Simulation summary

With RPBE on rescaled r²SCAN geometries, we obtain for the defect pair of silicon and off-center fluorine, each replacing one aluminum atom, in aluminum (Fm-3m) (108-site cell, d_pair = 3.23 Å, site-to-site distance 2.82 Å, 1 host neighbor in common, CN(F–Al) = 3) (remark: the same calculation in r2SCAN missed its lab check on indium's pairs in Cu and Ag; takes r2SCAN's k-mesh correction, which is too large for this functional; may include binding to the vacancy beside F) a binding energy (positive if they attract) of 0.075 eV. Calculations on one Al atom on free-standing graphene with a divacancy rebuilt as three pentagons and three heptagons with r²SCAN+rVV10 (remark: this method missed its lab check) yield a binding energy (at its deepest site, against the free atom, positive if bound) of 2.61 eV, an energy relative to the free atom (at the transition state for passing through) of 1.37 eV, an energy relative to bulk Al (at its deepest site) of 1.13 eV, an energy relative to bulk Al (at the transition state for passing through) of 5.11 eV, an energy relative to an adatom on the pristine sheet (at its deepest site) of -1.53 eV and an energy relative to an adatom on the pristine sheet (at the transition state for passing through) of 2.45 eV. With r²SCAN+rVV10, we obtain for an K adatom on suspended graphene with a double vacancy in which 4 of the edge carbons are substituted by N (remark: this method missed its lab check) a binding energy (at its deepest site, against the free atom, positive if bound) of 3.44 eV, an energy relative to the free atom (at the transition state for passing through) of 0.89 eV, an energy relative to bulk K (at its deepest site) of -2.52 eV, an energy relative to bulk K (at the transition state for passing through) of 1.81 eV, an energy relative to an adatom on the pristine sheet (at its deepest site) of -1.98 eV and an energy relative to an adatom on the pristine sheet (at the transition state for passing through) of 2.35 eV. With r²SCAN+rVV10, we obtain for one Ir atom on free-standing monolayer 1T-HfSe2 with two Se vacancies, one in each face and as close as they can be (remark: this method missed its lab check; the empty opening is metastable) a binding energy (at its deepest site, against the free atom, positive if bound) of 8.63 eV, an energy relative to the free atom (at the transition state for passing through) of -7.12 eV, an energy relative to bulk Ir (at its deepest site) of -1.05 eV, an energy relative to bulk Ir (at the transition state for passing through) of 0.47 eV, an energy relative to an adatom on the pristine sheet (at its deepest site) of -3.75 eV and an energy relative to an adatom on the pristine sheet (at the transition state for passing through) of -2.24 eV. Calculations on Ir/1H-MoSe2 free-standing monolayer with one Se2 double vacancy, both Se atoms of a column removed (one Ir atom) with HSE06+rVV10 on r²SCAN+rVV10 geometries (remark: the same calculation in r2SCAN+rVV10 missed its lab check) yield a binding energy (at its deepest site, against the free atom, positive if bound) of 5.39 eV, an energy relative to the free atom (at the transition state for passing through) of -5.00 eV, an energy relative to an adatom on the pristine sheet (at its deepest site) of -2.59 eV and an energy relative to an adatom on the pristine sheet (at the transition state for passing through) of -2.19 eV. With rev-vdW-DF2 on r²SCAN+rVV10 geometries, we obtain for a single Mn atom on free-standing graphene with a divacancy co-doped by N and O alternating over its 4 rim sites (remark: the same calculation in r2SCAN+rVV10 missed its lab check) a binding energy (at its deepest site, against the free atom, positive if bound) of 2.77 eV, an energy relative to the free atom (at the transition state for passing through) of -2.51 eV, an energy relative to an adatom on the pristine sheet (at its deepest site) of -2.57 eV and an energy relative to an adatom on the pristine sheet (at the transition state for passing through) of -2.31 eV. With rev-vdW-DF2 on r²SCAN+rVV10 geometries, we obtain for one Cu atom on free-standing pristine monolayer GaSe (remark: the same calculation in r2SCAN+rVV10 missed its lab check) a binding energy (at its deepest site, against the free atom, positive if bound) of 1.35 eV and an energy relative to the free atom (at the transition state for passing through) of -0.58 eV. Calculations on a lone Y atom on free-standing graphene with a triangular tetravacancy (central C and its three neighbours missing) singly H-terminated at its 6 rim sites with RPBE on r²SCAN+rVV10 geometries (remark: the same calculation in r2SCAN+rVV10 missed its lab check) yield a binding energy (at its deepest site, against the free atom, positive if bound) of 2.83 eV, an energy relative to the free atom (at the transition state for passing through) of -2.24 eV, an energy relative to an adatom on the pristine sheet (at its deepest site) of -1.88 eV and an energy relative to an adatom on the pristine sheet (at the transition state for passing through) of -1.29 eV. With r²SCAN+rVV10, we obtain for isolated Li atom on free-standing monolayer 1H-MoS2 with one Nb-for-Mo substitution (remark: this method missed its lab check) a binding energy (at its deepest site, against the free atom, positive if bound) of 3.80 eV, an energy relative to the free atom (at the transition state for passing through) of 1.75 eV, an energy relative to bulk Li (at its deepest site) of -2.17 eV, an energy relative to bulk Li (at the transition state for passing through) of 3.37 eV, an energy relative to an adatom on the pristine sheet (at its deepest site) of -1.89 eV and an energy relative to an adatom on the pristine sheet (at the transition state for passing through) of 3.65 eV. With RPBE on r²SCAN+rVV10 geometries, we obtain for free-standing h-BN monolayer with one six-membered ring removed, plus one Ru adatom (remark: the same calculation in r2SCAN+rVV10 missed its lab check) a binding energy (at its deepest site, against the free atom, positive if bound) of 5.79 eV and an energy relative to an adatom on the pristine sheet (at its deepest site) of -5.45 eV. Calculations on single Pt atom on unsupported graphene with a six-carbon pore, one hexagon in size, whose 6 pore-edge atoms are substituted by N with RPBE on r²SCAN+rVV10 geometries (remark: the same calculation in r2SCAN+rVV10 missed its lab check) yield a binding energy (at its deepest site, against the free atom, positive if bound) of 3.21 eV and an energy relative to an adatom on the pristine sheet (at its deepest site) of -2.12 eV. Calculations on single Zn atom on freestanding 1H-MoS2 monolayer with two adjacent S column vacancies (four S atoms missing) with HSE06+rVV10 on r²SCAN+rVV10 geometries (remark: the same calculation in r2SCAN+rVV10 missed its lab check) yield a binding energy (at its deepest site, against the free atom, positive if bound) of 1.64 eV, an energy relative to the free atom (at the transition state for passing through) of 0.17 eV, an energy relative to an adatom on the pristine sheet (at its deepest site) of -1.43 eV and an energy relative to an adatom on the pristine sheet (at the transition state for passing through) of 0.38 eV. Calculations on one magnesium atom on an unsupported, defect-free monolayer of 1T-ZrS2 with r²SCAN+rVV10 (remark: this method missed its lab check; may not be converged) yield a binding energy (at its deepest site, against the free atom, positive if bound) of 2.00 eV, an energy relative to the free atom (at the transition state for passing through) of 1.71 eV, an energy relative to bulk Mg (at its deepest site) of -0.19 eV and an energy relative to bulk Mg (at the transition state for passing through) of 3.52 eV. Calculations on isolated Au atom on defective free-standing ML InSe (one V_Se, upper face) with HSE06+rVV10 on r²SCAN+rVV10 geometries (remark: the same calculation in r2SCAN+rVV10 missed its lab check) yield a binding energy (at its deepest site, against the free atom, positive if bound) of 2.97 eV, an energy relative to the free atom (at the transition state for passing through) of -0.83 eV, an energy relative to an adatom on the pristine sheet (at its deepest site) of -2.06 eV and an energy relative to an adatom on the pristine sheet (at the transition state for passing through) of 0.08 eV. With r²SCAN, we obtain for a pair of substitutional chlorine (replacing copper) and interstitial oxygen atoms in copper (Fm-3m) (108-site cell, d_pair = 3.53 Å, 1 host neighbor in common, CN(O–Cu) = 6) (remark: not checked against measurements) a binding energy (positive if they attract) of 0.063 eV. Calculations on Au adatom on free-standing 1H-MoSe2 monolayer with a MoSe_3 vacancy cut from the upper face, one Mo removed with three of its Se neighbours with RPBE on r²SCAN+rVV10 geometries (remark: the same calculation in r2SCAN+rVV10 missed its lab check) yield a binding energy (at its deepest site, against the free atom, positive if bound) of 2.42 eV, an energy relative to the free atom (at the transition state for passing through) of -1.90 eV, an energy relative to an adatom on the pristine sheet (at its deepest site) of -2.10 eV and an energy relative to an adatom on the pristine sheet (at the transition state for passing through) of -1.57 eV. With r²SCAN+rVV10, we obtain for single Mg atom on unsupported graphene with a six-carbon pore, one hexagon in size, whose 6 pore-edge atoms are substituted by O (remark: this method missed its lab check) a binding energy (at its deepest site, against the free atom, positive if bound) of 0.17 eV, an energy relative to the free atom (at the transition state for passing through) of 0.09 eV, an energy relative to bulk Mg (at its deepest site) of 1.64 eV, an energy relative to bulk Mg (at the transition state for passing through) of 1.91 eV, an energy relative to an adatom on the pristine sheet (at its deepest site) of -0.03 eV and an energy relative to an adatom on the pristine sheet (at the transition state for passing through) of 0.24 eV. With RPBE on r²SCAN+rVV10 geometries, we obtain for individual Cu atom on a free-standing 1H-MoS2 membrane with a single-atom Mo vacancy (remark: the same calculation in r2SCAN+rVV10 missed its lab check) a binding energy (at its deepest site, against the free atom, positive if bound) of 3.99 eV and an energy relative to an adatom on the pristine sheet (at its deepest site) of -3.21 eV. Calculations on Au adatom on a free-standing 1T-HfSe2 monolayer with a nearest-neighbour Se divacancy across the layer, one vacancy in the top and one in the bottom face with RPBE on r²SCAN+rVV10 geometries (remark: the same calculation in r2SCAN+rVV10 missed its lab check; the empty opening is metastable) yield a binding energy (at its deepest site, against the free atom, positive if bound) of 3.57 eV, an energy relative to the free atom (at the transition state for passing through) of -2.53 eV, an energy relative to an adatom on the pristine sheet (at its deepest site) of -2.99 eV and an energy relative to an adatom on the pristine sheet (at the transition state for passing through) of -1.94 eV. With r²SCAN+rVV10, we obtain for one Rh adatom on free-standing graphene with an isolated C vacancy at a biaxial tensile strain of 4% (remark: this method missed its lab check) a binding energy (at its deepest site, against the free atom, positive if bound) of 8.91 eV, an energy relative to the free atom (at the transition state for passing through) of -6.90 eV, an energy relative to bulk Rh (at its deepest site) of -3.13 eV, an energy relative to bulk Rh (at the transition state for passing through) of -1.12 eV, an energy relative to an adatom on the pristine sheet (at its deepest site) of -7.09 eV and an energy relative to an adatom on the pristine sheet (at the transition state for passing through) of -5.09 eV. Calculations on Pt adatom on free-standing 1H-MoS2 monolayer with a MoS_3 vacancy cut from the upper face, one Mo removed with three of its S neighbours with HSE06+rVV10 on r²SCAN+rVV10 geometries (remark: the same calculation in r2SCAN+rVV10 missed its lab check) yield a binding energy (at its deepest site, against the free atom, positive if bound) of 6.69 eV, an energy relative to the free atom (at the transition state for passing through) of -4.65 eV, an energy relative to an adatom on the pristine sheet (at its deepest site) of -3.80 eV and an energy relative to an adatom on the pristine sheet (at the transition state for passing through) of -1.77 eV. With rev-vdW-DF2 on r²SCAN+rVV10 geometries, we obtain for Na adatom on a free-standing 1T-ZrS2 monolayer with a nearest-neighbour S divacancy across the layer, one vacancy in the top and one in the bottom face (remark: the same calculation in r2SCAN+rVV10 missed its lab check; the empty opening is metastable; a site away from the opening is lower) a binding energy (at its deepest site, against the free atom, positive if bound) of 2.39 eV and an energy relative to an adatom on the pristine sheet (at its deepest site) of 0.06 eV. With r²SCAN+rVV10, we obtain for one Ti atom on free-standing graphene with a 555-777 divacancy (remark: this method missed its lab check) a binding energy (at its deepest site, against the free atom, positive if bound) of 3.65 eV, an energy relative to the free atom (at the transition state for passing through) of 0.17 eV, an energy relative to bulk Ti (at its deepest site) of 1.22 eV, an energy relative to bulk Ti (at the transition state for passing through) of 5.04 eV, an energy relative to an adatom on the pristine sheet (at its deepest site) of -2.16 eV and an energy relative to an adatom on the pristine sheet (at the transition state for passing through) of 1.67 eV. With r²SCAN+rVV10, we obtain for Sn single atom on suspended monolayer h-BN with a single V_B defect (remark: this method missed its lab check) a binding energy (at its deepest site, against the free atom, positive if bound) of 7.55 eV, an energy relative to bulk Sn (at its deepest site) of -4.16 eV and an energy relative to an adatom on the pristine sheet (at its deepest site) of -6.99 eV.